DFT results

HSE06 on r2SCAN geometries run on InGaZnO4 in the amorphous phase, Ga atom (bonded to 4 O; 2.39 Å from the defect) at interstitial H (charge -1; as a hydroxyl; nearest metals Ga at 2.3 Å, Ga at 2.4 Å, Ga at 2.7 Å, Zn at 2.7 Å and Zn at 2.7 Å) (remark: such values missed their lab check; a learned potential made the glass; the structure isn't a minimum in HSE06; it may ionize in a larger cell; metals trap two of the electrons, and in HSE06 such forms are almost never as stable as charge +1; includes a lasting rearrangement of the glass) finished: ⁷¹Ga C_Q = -15.2 MHz